{"compound": "hafnium metal (Hf)", "space_group": "P63/mmc", "system": "Ir on a lattice site", "method": "r²SCAN", "atomic magnetic moment of iridium [μ_B]": 0, "relaxation volume ΔV_rel [Å^3]": -8.1, "minimum Ir-Hf distance [Å]": 2.64}